First-principles data

one-shot HSE06 on r2SCAN+rVV10 orbitals and geometries predicts that a free-standing (01-12) film of 14 cation layers cut from α (corundum, R-3c) Ga2O3 (indexed on a 5.0 × 5.0 × 13.4 Å cell, bare) (remark: not checked against measurements; the k-mesh can miss a band edge) has an EA (bulk band edge, mean of both faces) of 3.52 eV.
r2SCAN+rVV10 gives a free-standing (-101) slab of monoclinic (P21/c) Hf0.5Zr0.5O2 with 8 cation layers (3 additional O incorporated as peroxide at each surface, cell area 35 Å², Hf and Zr on alternating atomic planes) (remark: not checked against measurements; the k-mesh can miss a band edge) an EA (bulk band edge, mean of both faces) of 4.20 eV.
HSE06 on r2SCAN+rVV10 geometries predicts that an isolated slab with 5 metal-atom layers built from bulk ferroelectric Pca21 ZrO2 in the (010) orientation (bulk P ∥ c, clean slab) (remark: not checked against measurements; it may have no barrier to the lower form; only metastable; the k-mesh can miss a band edge) has an electron affinity from the bulk band edge for the surface with the higher vacuum level of 2.92 eV and a χ (bulk CBM, lower-E_vac side) of 2.87 eV.
one-shot HSE06 on r2SCAN+rVV10 orbitals and geometries predicts that a free-standing (-111) slab of monoclinic (P21/c) HfO2 with 5 cation layers (44 Å² surface cell, 1 NH3 added to each of the top and bottom faces) (remark: not checked against measurements; sensitive to the arrangement of H; the k-mesh can miss a band edge) has an EA (bulk band edge, mean of both faces) of 0.67 eV.
one-shot HSE06 on r2SCAN+rVV10 orbitals and geometries gives an unsupported 6-cation-layer slab model of the rutile (P42/mnm) TiO2 (100) surface (2×2 surface unit cell, area 54 Å², H2O adsorbed on both sides, 8 on each) (remark: not checked against measurements; some molecules are loosely bound and turn easily; sensitive to the arrangement of H; one-shot gaps come out too wide in this compound; the k-mesh can miss a band edge) an EA (bulk band edge, mean of both faces) of 3.08 eV.
one-shot HSE06 on r2SCAN+rVV10 orbitals and geometries gives a freestanding ZnO thin film with (10-10) orientation and 6 cation layers derived from the wurtzite structure (P63mc) (2×1 surface unit cell, area 34 Å², H2O adsorbed on both sides, 2 on each) (remark: not checked against measurements; sensitive to the arrangement of H; the k-mesh can miss a band edge) an EA (bulk band edge, mean of both faces) of 4.25 eV.
one-shot HSE06 on r2SCAN+rVV10 orbitals and geometries predicts that a substrate-free cubic CeO2 film (Fm-3m fluorite phase, (100) orientation, 8 cation layers) (uncovered surfaces) (remark: not checked against measurements; one-shot gaps come out too wide in this compound; the k-mesh can miss a band edge) has an EA (bulk band edge, mean of both faces) of 3.67 eV.
HSE06 on r2SCAN+rVV10 geometries gives a free-standing (0001) film of 4 cation layers cut from layered hexagonal (P63/mmc) AlN (orientation given in the axes of a 3.3 × 3.3 × 4.1 Å cell, both faces clean) (remark: not checked against measurements; the k-mesh can miss a band edge) an EA (bulk band edge, mean of both faces) of 0.65 eV.